Simulation summary

Calculations on C14 TaCr2(10-10) (thickness t = 12.6 Å) with DFT (r2SCAN) (remark: doubtful) yield a density of electronic states g(E) within roughly 0.2 eV on either side of the Fermi level of 1.042 states/eV per atom.
With DFT (PBE), we obtain for In4Sb3As (space group P-43m, No. 215) a formation energy referenced to the F-43m phases of InSb and InAs of 14.83 meV atom⁻¹.
Calculations on Al2AsSb (space group R3m, No. 160) with DFT (PBEsol) yield a hole effective mass (harmonic mean over directions) of 0.191 mₑ, a G_VRH of 32.88 GPa, an E_VRH of 83.58 GPa, an elastic tensor component C11 of 109.5 GPa and an elastic tensor component C12 of 37.88 GPa.
Calculations on a sheet of α-titanium(III) bromide (2-layer slab) with PBE+D3(BJ) yield a magnetic moment per atom of 0.25 μ_B/atom.
Calculations on the (11-20) surface of CdHgSSe (space group P3m1) (4.3 Å film) with DFT (PBE) yield a CBM depth below vacuum of 3.99 eV.
With PBE+D3(BJ), we obtain for SbAsI6 (space group R3, No. 146) an atomic volume of 38.2 Å³/atom.
With DFT (PBE), we obtain for K2BiNbO6 (space group Fm-3m) an atomic volume of 14.0 Å³/atom.
Calculations on the (010) surface of Sb4Te5Se (space group Cm) (6.3 Å film) with DFT (PBEsol) yield a specific surface energy of 0.42 J/m2.
Calculations on Hf4AuZn (space group C2/m, No. 12) with optB88-vdW yield a calculated band-gap energy of 0.00 eV.
Calculations on ZrTiN(010) (space group Cmmm, No. 65) (thickness t = 7.7 Å) with PET-OMAD-S (machine-learned potential) yield a specific surface energy of 2.36 J/m2.
Calculations on Cd4MgZn3Te8 (space group I-4m2, No. 119) with RPBE yield an atomic volume of 35.3 Å³/atom.
Calculations on Zn2SSe(11-20) (space group R3m, No. 160) (thickness t = 3.9 Å) with DFT-LDA yield a calculated band-gap energy of 2.67 eV.